Computed values

Task: estimate the LAK on r²SCAN geometries result for a Zn atom (with a share of the trapped electrons; neighbours O at 1.97, 1.98 and 2.10 Å; nearest metal Ga at 2.34 Å; 3.58 Å from the defect) at interstitial H (charge -1; as a hydroxyl; nearest metals In at 2.5 Å, Ga at 2.6 Å, In at 2.8 Å, In at 2.8 Å and Zn at 2.9 Å) in a-InGaZnO₄ at a low density of 5.53 g/cm³ (remark: such values missed their lab check; a learned potential made the glass; it may ionize in a larger cell; metals trap two of the electrons, and in HSE06 such forms are almost never as stable as charge +1).
Answer: nuclear quadrupole coupling constant C_Q of ⁶⁷Zn 20.8 MHz and quadrupole asymmetry parameter η 0.66

Task: estimate the transition-state theory on rev-vdW-DF2//r²SCAN+rVV10 result for the reaction O-[C2H6ClSi]* + Ru(EtCp)2 → O-Ru(EtCp)* + [C2H6ClSi]EtCp (Ru(EtCp)2 = bis(ethylcyclopentadienyl)ruthenium) at a full inhibitor layer of dichlorodimethylsilane (bound by SiMe2Cl2 + H* → SiC2H6Cl* + HCl; 2.8 per nm²) on amorphous SiO₂ with 4.1 OH/nm² (surface cell area 1.45 nm², p = 10 Pa) (remark: not checked against measurements; from a constrained structure, not a true saddle; one patch of a glass that a learned potential made; the final products' energy is unknown; the slab has a lower form; with estimated vibrations).
Answer: common logarithm of the net per-site reaction rate in s⁻¹ at 150 °C, competition from other reactions ignored -56.3, common logarithm of the net per-site reaction rate in s⁻¹ at 250 °C, competition from other reactions ignored -46.2 and common logarithm of the net per-site reaction rate in s⁻¹ at 350 °C, competition from other reactions ignored -39.3